Simulation summary

HSE06 on r2SCAN geometries run on In2O3 in the amorphous state, O atom (bonded to 4 In; 3.93 Å from the defect) at interstitial H (charge -1; as H on metal; nearest metals In at 1.8 Å, In at 1.9 Å, In at 3.2 Å, In at 3.3 Å and In at 3.4 Å) (remark: such values missed their lab check; a learned potential made the glass; usually not the lowest form at this charge; includes a lasting rearrangement of the glass) finished: ¹⁷O quadrupole coupling C_Q (eQV_zz/h) = 2.89 MHz
RPBE//rev-vdW-DF2 run on COOH adsorbed on Ru(0001) (remark: the same calculation in rev-vdW-DF2 missed its lab check) finished: energy of formation from H2O(g), CH4(g) and H2(g) = 1.88 eV
HISS run on interstitial O in a-InGaZnO4 cooled at a rate of 3 K ps⁻¹, at a site where it rests at charge 0 as a peroxide ion, with O bonded to Ga at 1.89 Å, In at 2.19 Å, and O bonded to Zn at 1.96 Å, In at 2.25 Å, Ga at 2.33 Å (remark: a learned potential made the glass; not checked against measurements, and a related check on crystals missed; one site in one model) finished: transition level (2−/0) below Ec = 1.62 eV, transition level (2−/0) above Ev = 1.94 eV
LAK on r2SCAN geometries run on amorphous In-Ga-Zn oxide (In:Ga:Zn = 2:1:1), O atom (bonded to 3 In and 1 Zn at 1.98 to 2.31 Å), defect-free, quenched sample 7 (remark: such values missed their lab check; a learned potential made the glass) finished: ¹⁷O quadrupole coupling C_Q (eQV_zz/h) = -2.07 MHz
harmonic transition-state theory on rev-vdW-DF2 run on reaction Rh(MeCp)(chd)* + O* → Rh(MeCp)* + cyclo[CH(O)CHCH2CH2CHCH]* on Rh(211), chd: 1,3-cyclohexadiene (remark: this method missed its lab check on barriers; the barrier may be too low, as DFT didn't follow the whole path; a lower minimum lies just before the saddle; DFT didn't follow the whole path) finished: log10 of the forward rate constant in site⁻¹ s⁻¹ at 200 °C and unit coverages = -2.7, log10 of the forward rate constant in site⁻¹ s⁻¹ at 300 °C and unit coverages = 0.0, log10 of the forward rate constant in site⁻¹ s⁻¹ at 400 °C and unit coverages = 1.9
ωB97M-V/C-PCM//B3LYP-D4 run on Si(SiH3)3-F + OH⁻ (Si-F cleavage in water, cluster model of halogen-etched Si), 6 additional explicit water molecules, 1 M etchant, associative mechanism (remark: this method missed its lab check; the change with temperature is unreliable; rough, as its top isn't a saddle) finished: log10 of the reaction rate per bond in 1/s from the Eyring equation at 80 °C with 1 M etchant = 8.3
transition-state theory on HSE06-D3(BJ)//r2SCAN+rVV10 run on a-Al2O3 (7.2 OH/nm²), reaction O-H* + MoCl5 → O-MoCl4* + HCl at a full inhibitor layer of benzotriazole (bound by benzotriazole + OH* → C6H4N3* + H2O; 3.6 per nm²), less one molecule per cell,, cell footprint 1.11 nm², gas pressure set to 10 Pa (remark: not checked against measurements; from a constrained structure, not a true saddle; one patch of a glass that a learned potential made; the slab has a lower form; the true top may be higher; with estimated vibrations) finished: Arrhenius activation energy of the reaction from the adsorbed state at 400 °C = 1.07 eV, lg(k/s⁻¹) for the reaction starting from the adsorbed state, 400 °C = 4.6, decadic logarithm of the reaction probability per incident molecule at 400 °C = -3.1
PBEsol on HSE06 geometries run on α-quartz SiO2 (No. 154), defect pair of a carbon atom occupying a silicon lattice site and a fluorine atom occupying an oxygen lattice site, charge 0, spin 1/2, about C1 symmetry, nucleus: O with 1 C at 1.34 Å and 1 Si at 1.60 Å, 1.34 Å from the atom with the most spin finished: isotropic ¹⁷O HFCC = -38.8 MHz, axial component of the ¹⁷O hyperfine tensor, (A∥ − A_iso)/2 = -15.4 MHz, CQ(¹⁷O) = -9.71 MHz, net spin within the atom's Voronoi cell = 0.097 electrons
r2SCAN meta-GGA run on sinoite (Si2ON2), selenium atom occupying a nitrogen lattice site finished: closest selenium–silicon distance, charge state +1 = 2.20 angstrom, distance of the Se atom from the lattice site, charge +1 = 0.93 angstrom, closest selenium–silicon distance, charge state -1 = 2.17 angstrom, distance of the Se atom from the lattice site, charge -1 = 2.21 angstrom, closest selenium–silicon distance, charge state -3 = 2.44 angstrom, distance of the Se atom from the lattice site, charge -3 = 2.22 angstrom
r2SCAN + a Boltzmann size-effect model run on Heusler SnCuRh2 (No. 225), single-crystalline, specularity parameter p = 0, average over crystal orientations (remark: not checked against measurements; its bulk resistivity comes from a calculation that missed its lab check) finished: resistivity of a 5 nm wide square wire at 295 K = 31.3 micro-ohm cm, resistivity of a 10 nm wide square wire at 295 K = 18.3 micro-ohm cm, resistivity of a 20 nm wide square wire at 295 K = 11.6 micro-ohm cm, resistivity of a 50 nm wide square wire at 295 K = 7.35 micro-ohm cm
r2SCAN meta-GGA run on WC (No. 187), mode I cleavage on (10-10), WC-type, cleaved between atomic layers 1.68 Å apart to give C- and W-terminated surfaces finished: decohesion energy without relaxation at a separation of 0.15 Å beyond the equilibrium interplanar spacing = 0.323 J/m2, decohesion energy without relaxation at a separation of 0.3 Å beyond the equilibrium interplanar spacing = 1.083 J/m2, decohesion energy without relaxation at a separation of 0.45 Å beyond the equilibrium interplanar spacing = 2.035 J/m2, decohesion energy without relaxation at a separation of 0.52 Å beyond the equilibrium interplanar spacing = 2.507 J/m2, decohesion energy without relaxation at a separation of 0.6 Å beyond the equilibrium interplanar spacing = 3.046 J/m2, decohesion energy without relaxation at a separation of 0.8 Å beyond the equilibrium interplanar spacing = 4.327 J/m2
unimolecular rate theory on r2SCAN-D4//PBE0-D3(BJ) run on gaseous SiH3Cl, 10 Pa in 100 Pa N2 (remark: the same calculation in ωB97M-V missed its lab check on main-group rates) finished: log10 k_uni (k_uni in s⁻¹, summed over all one-step decomposition channels) at 100 °C = -21.6, log10 k_uni (k_uni in s⁻¹, summed over all one-step decomposition channels) at 200 °C = -14.4, log10 k_uni (k_uni in s⁻¹, summed over all one-step decomposition channels) at 300 °C = -9.8, log10 k_uni (k_uni in s⁻¹, summed over all one-step decomposition channels) at 400 °C = -6.6, temperature at which the overall one-step unimolecular dissociation rate reaches 0.01 s⁻¹ = 635 °C